the O-site N dopant in low-density a-InGaZnO4 (5.53 g/cc) (at an O site originally bonded to Zn at 1.96 Å, In at 2.05 Å, In at 2.07 Å) was studied in DD-PBE0 (remark: a learned potential made the glass; not checked against measurements, and a related check on crystals missed; one site in one model), where its reaction energy of filling the O vacancy (negative if favourable) (from ½N2, charge 0 when empty and -1 when filled, Fermi level at the conduction band minimum) equals 0.06 eV and its reaction energy of filling the O vacancy (negative if favourable) (from ½N2, charge +2 when empty and -1 when filled, Fermi level at the conduction band minimum) equals -1.82 eV.